* AlB2P3 in Pmm2, Ga substituting for Al, 1 in 8: hybrid DFT (HSE06) (remark: doubtful: the cell isn't fully relaxed) substitution energy E_sub 0.23 eV
* L12 Pt3Ag in Pm-3m, zirconium-for-platinum substitution, 1 in 24: hybrid DFT (HSE06) (remark: doubtful) substitution energy E_sub -3.92 eV
* stannite-type Cu2ZnSiTe4, germanium-for-copper substitution, 1 in 10: PET-OMat-S+D3(BJ) (machine-learned potential) substitution energy E_sub 1.63 eV
* MnCO3 (manganous carbonate) in P2/c, germanium-for-carbon substitution, 1 in 6: hybrid DFT (HSE06) (remark: not the ground state; doubtful: the cell isn't fully relaxed) substitution energy E_sub 1.17 eV
* Y2Ir3GaSi4 in P-4m2, aluminum-for-gallium substitution, 1 in 4: DFT (PBEsol) substitution energy E_sub -0.50 eV
* La2ZnPtO6 in C2/m, Li substituting for Zn, 1 in 4: r2SCAN+D3(BJ)-ATM substitution energy E_sub -0.18 eV
* LuSBr in Pmmn, arsenic-for-sulfur substitution, 1 in 8: HSE06+D3(BJ) (remark: doubtful: it includes the strain energy of another functional's geometry) substitution energy E_sub 3.75 eV
* ordered In0.25Ga0.75P0.75Sb0.25 in Pmm2, germanium-for-antimony substitution, 1 in 4: hybrid DFT (HSE06) substitution energy E_sub 0.34 eV